ScRhBi (F-43m)
functional: DFT-r2SCAN
number of electrons in occupied 6p states per Bi atom: 3.6
band center ε_6p − EF of occupied Bi states: -2.92 eV

intermetallic La2NiSn (Pnma)
functional: DFT-r2SCAN
bare intraband plasma frequency ħω_p: 1.42 eV
lowest principal unscreened plasma frequency: 1.26 eV
position of the lowest plasmon resonance: 12.32 eV
solar absorptance αs (opaque): 48 %
VLT (10 nm film): 28 %
hyperbolic spectral bandwidth Δ(ħω): 0.00 eV